Formula & Space group & Theory & Modulus of rigidity (G) [GPa] & Young modulus [GPa] \\
\hline
K3Zn2TaTe6 & I4/mcm & r²SCAN+rVV10 & 14 & 35 \\
monoclinic silver niobium oxide (AgNb2O6) & P21/c & r²SCAN & 46 & 121 \\
cubic tantalum vanadium carbide (Ta3VC4) & Pm-3m & PBEsol & 229 & 559 \\
cubic lanthanum palladium thorium sulfide (La3Pd12ThS16) & Fm-3 & r²SCAN & 36 & 98 \\
triclinic silver tungsten oxide (Ag2W2O7) & P-1 & r²SCAN & 24 & 65 \\
orthorhombic Cu(NO3)2 & Cmc21 & r²SCAN+U & 10 & 25 \\
Re3Al2Si4 & C2/m & PBEsol & 131 & 329 \\
tetragonal potassium neodymium cobalt silicide (KNd2Co2Si2) & I4/mmm & r²SCAN+rVV10 & 18 & 43 \\
Ga7AlP8 & F-43m & r²SCAN+rVV10 & 57 & 141 \\
monoclinic Na10YSb9Te20 & C2/c & r²SCAN & 20 & 49 \\
rhombohedral potassium barium copper phosphide (KBa3Cu3P3) & R3m & r²SCAN+rVV10 & 12 & 31 \\
ZrSnO3 & P21/c & r²SCAN & 34 & 79 \\
orthorhombic cesium potassium magnesium fluoride (CsK2Mg3F9) & Cmcm & r²SCAN+rVV10 & 38 & 95 \\
monoclinic sodium cobalt oxide (NaCo3O6) & C2/m & r²SCAN+U+rVV10 & 45 & 114 \\
tetragonal Ti2V5W2Cd5 intermetallic & P4/mmm & r²SCAN & 13 & 37 \\
tetragonal magnesium palladium silicide (MgPd5Si) & P4/mmm & r²SCAN & 54 & 144 \\
CaSn2N2 & R-3m & r²SCAN+rVV10 & 26 & 65 \\
rhombohedral KMn2(PO4)3 & R-3 & r²SCAN+U & 70 & 161 \\
triclinic strontium calcium vanadium oxide (Sr2Ca3V3O13) & P-1 & r²SCAN+rVV10 & 37 & 97 \\
monoclinic Mn4FeGa intermetallic & C2/m & r²SCAN & 72 & 173 \\
orthorhombic scandium germanide (ScGe2) & Cmcm & PBEsol & 64 & 155 \\
L10 MnGa & P4/mmm & r²SCAN & 69 & 168 \\
orthorhombic sodium cadmium indium bromide (NaCdInBr4) & Pnma & r²SCAN & 9 & 23 \\
monoclinic Pb3Ge2O10 & C2/m & r²SCAN & 76 & 199 \\